Within r2SCAN-D4//ωB97X-D3(BJ), the gas-phase dissociative ionization e⁻ + Si(O)Me2 → Si(O)Me⁺ + CH3 + 2 e⁻ (remark: not checked against measurements) is found to have a thermochemical reaction threshold ΔE(0 K) of 11.61 eV.
antipolar Pbca HfO₂ co-doped with 6.25% Nb on the cation sublattice and 3.12% N on the anion sublattice (σ = 0, single SQS configuration, Hf₃₀Nb₂O₆₂N₂) was studied in r2SCAN+rVV10 (remark: not checked against measurements), where its smallest of the three pseudocubic lattice parameters equals 4.984 angstrom, its intermediate edge length of the pseudocubic cell equals 5.044 angstrom and its longest pseudocubic lattice parameter equals 5.217 angstrom.